DFT results

* unsupported (010) nanosheet comprising 8 cationic layers of orthorhombic Pca21-ZrO₂, polar along c, each face carrying 2 × 2 F in place of 2 O per 27 Å²: one-shot HSE06 on r2SCAN+rVV10 orbitals and geometries (remark: not checked against measurements) γ_surf (mean of both faces, relative to the crystal and free HF and H2O at 0 K) -1.08 J m⁻², E − E_ref (ref.: bulk monoclinic P21/c with isolated HF and H₂O at 0 K) -164.7 meV per cation, bulk energy of the parent phase with respect to monoclinic P21/c bulk 62.4 meV per cation, total-energy change per oxygen atom of the bare film replaced by 2 F, with uptake of HF and release of H₂O (exothermic if negative) -2.372 eV, IE shift vs. bare film (from bulk E_v, avg. of both faces) 0.28 eV
* free-standing (110) slab of tetragonal (P42/nmc) Hf₀.₅Zr₀.₅O₂ with 8 cation layers, indexed on a 3.6 × 3.6 × 5.2 Å cell, Hf and Zr in alternate planes, in-plane lattice relaxed, with areas as cut, bare: HSE06 on r2SCAN+rVV10 geometries (remark: not checked against measurements) γ_surf (mean of both faces) 1.60 J m⁻², energy above the bulk monoclinic (P21/c) polymorph 451.6 meV per cation, bulk energy of the parent phase with respect to monoclinic P21/c bulk 124.8 meV per cation, magnitude of the vacuum-level step across the film 0.02 eV
* vacuum-separated HfO₂ (110) slab containing 3 cation planes and constructed from the nonpolar orthorhombic structure (space group Pbcn), hkl relative to a 4.9 Å × 5.7 Å × 5.2 Å cell, unpassivated: r2SCAN on r2SCAN+rVV10 geometries (remark: not checked against measurements) γ_surf (mean of both faces) 1.60 J m⁻², energy above the bulk monoclinic (P21/c) polymorph 743.6 meV per cation, bulk energy of the parent phase with respect to monoclinic P21/c bulk 92.7 meV per cation, magnitude of the vacuum-level step across the film 0.00 eV